Simulation summary

freestanding (111)-oriented HfO₂ thin film 4 cation layers thick, cut from the ferroelectric orthorhombic Pca2_1 phase, polar direction c, 45 Å² surface cell with 1 H⁺ attached to the negative face and 1 OH⁻ to the positive face / r²SCAN+rVV10 (remark: not checked against measurements) / interlayer relaxation between cation layers 1 and 2 relative to the bulk (numbered from the positive polar surface) 0.3 % / interlayer relaxation between cation layers 2 and 3 relative to the bulk (numbered from the positive polar surface) 0.0 % / interlayer relaxation between cation layers 3 and 4 relative to the bulk (numbered from the positive polar surface) -0.5 %
slab model of the monoclinic ZrO₂ (-111) surface (P21/c, free-standing, 5 cation layers), per face and per 44 Å² cell: 1 O exchanged, each for 2 F / r²SCAN+rVV10 (remark: not checked against measurements) / expansion (+) or contraction (−) of the 1–2 cation layer spacing relative to bulk (numbering starts at the outermost layer, both faces averaged) -0.6 % / expansion (+) or contraction (−) of the 2–3 cation layer spacing relative to bulk (numbering starts at the outermost layer, both faces averaged) 0.0 %
freestanding (101)-oriented Hf₀.₅Zr₀.₅O₂ thin film 8 cation layers thick, cut from the ferroelectric orthorhombic Pca2_1 phase, spontaneous polarization along c, Hf and Zr on alternating atomic planes, positive surface decorated with F⁻ and negative surface with H⁺, each at 1 per 37 Å² / r²SCAN+rVV10 (remark: not checked against measurements) / interlayer relaxation between cation layers 1 and 2 relative to the bulk (numbered from the positive polar surface) -8.5 % / interlayer relaxation between cation layers 2 and 3 relative to the bulk (numbered from the positive polar surface) 0.7 % / interlayer relaxation between cation layers 3 and 4 relative to the bulk (numbered from the positive polar surface) 0.0 % / interlayer relaxation between cation layers 4 and 5 relative to the bulk (numbered from the positive polar surface) 0.5 % / interlayer relaxation between cation layers 5 and 6 relative to the bulk (numbered from the positive polar surface) -1.9 % / interlayer relaxation between cation layers 6 and 7 relative to the bulk (numbered from the positive polar surface) 4.9 %